DFT results

a free-standing rutile (P42/mnm) GeO2(001) slab with 6 cation layers (pristine surface) was studied in r2SCAN+rVV10 (remark: not checked against measurements), where its surface stress along the 4.40 Å cell edge (tensile positive) equals 4.65 N/m, its surface stress component perpendicular to the 4.40 Å axis (positive in tension) equals 4.64 N/m and its abs. shear surface stress (along the 4.40 Å cell axis) equals 0.00 N/m.